With LAK on r2SCAN geometries, we obtain for an O atom (bonded to 3 In and 1 Zn; 3.99 Å from the defect) at interstitial H (charge -1; as a hydroxyl; nearest metals In at 2.6 Å, Zn at 2.7 Å, In at 2.7 Å, Ga at 3.0 Å and Ga at 3.1 Å) in low-density amorphous structure of InGaZnO4 at 4.75 grams per cubic centimetre (remark: such values missed their lab check; a learned potential made the glass; metals trap two of the electrons, and in HSE06 such forms are almost never as stable as charge +1) a ¹⁷O NMR quadrupolar coupling parameter C_Q of 2.75 MHz.